DFT results

When the (001) surface of Ta3Si (space group P42/n) (ending in Ta (out of TaSi) over Si (out of TaSi) and Ta) is calculated with r²SCAN, the workfunction is 4.4 eV.
We ran r²SCAN on the (110) BiCu<sub>3</sub>Se<sub>4</sub> surface (space group I-42m) (outermost layer BiCuSe<sub>2</sub>, subsurface Se) and found that its workfunction is 4.9 eV.
We ran r²SCAN on the (001) monoclinic Cr<sub>3</sub>Se<sub>4</sub> surface (outermost layer half a layer of Cr, subsurface Se) and found that its workfunction is 4.6 eV.
When the (111) surface of GdMg3 (space group Fm-3m) (ending in Gd over Mg) is calculated with r²SCAN, the workfunction is 2.8 eV.
We ran r2SCAN+rVV10 on the AlMnAg2Se4(101) surface (space group I-4) (terminated by Ag over Se) and found that its workfunction is 5.7 eV.
We ran r²SCAN on the (001) Hf<sub>3</sub>Ge surface (space group P4<sub>2</sub>/n) (outermost layer Hf (out of HfGe), subsurface Ge (out of HfGe), Hf, 2 Hf, Hf, HfGe and HfGe) and found that its workfunction is 4.0 eV.
We ran r²SCAN on the (001) surface of Fe2NiPdN (space group P4/mmm) (ending in NiPd over Fe2N) and found that its workfunction is 4.5 eV.
When the (110) AgCuZnGeTe<sub>4</sub> surface (space group I-4) (outermost layer Te, subsurface ZnGe) is calculated with r2SCAN+rVV10, the workfunction is 5.3 eV.